Calculations on Pt substituting for Ag (site 4 of 5) in Ag5Al7 (space group Pm) (1 in 10) with HSEsol yield a mean density of states in a window of roughly ±0.4 eV centred on EF of 0.268 states/eV per atom.

With DFT (PBEsol), we obtain for SrPb3Zr4Se12 (space group Pm) a reciprocal of the direction-averaged inverse hole effective mass of 0.464 m_0.

Calculations on neutral antisite platinum on the copper sublattice (next to 2 Au, 6 Cu and 4 Pt) in Pt2AuCu5 (space group I4/mmm) (vs. pure elements, 32 atoms/cell) with HSE06 hybrid DFT (remark: doubtful: it includes the strain energy of another functional's geometry) yield an energy of formation of 0.49 eV.

Calculations on neutral antisite silver on the nickel sublattice in NiAgAl3 (space group P3m1) (45 atoms per supercell) with r2SCAN meta-GGA yield a mean radial displacement of the defect's first coordination shell (positive outward) of 0.086 Å and a largest displacement of a host atom of 0.128 Å.

With DFT (PBEsol), we obtain for a (110) film of Fe5WSi4 (≈8-Å-thick layer with the outermost Fe substituted by Co, indices in the ordered crystal's lattice basis) an average distance from each atom to its closest neighbor of 2.319 Å, a thickness between the outermost atoms of 6.020 Å and a distance from a substituted site to the nearest host atom in the film of 2.209 Å.

With DFT (PBEsol), we obtain for a (111) film of K2TcCl6 (about 11 Å thick) an a of 6.794 Å, an average distance from each atom to its closest neighbor of 2.543 Å and a thickness between the outermost atoms of 8.245 Å.

With HSE12, we obtain for the (100) Mn5ZnGa2 surface (space group I4/mmm) (5.6 Å thick film) a calculated VBM–CBM gap of 0.00 eV.

With SevenNet-l3i5+D3(BJ) (machine-learned potential), we obtain for a neutral Ca-on-Sr antisite in Sr3CaO4 (space group Pm-3m) (32-atom cell, from the pure elements) an energy of formation of -0.39 eV.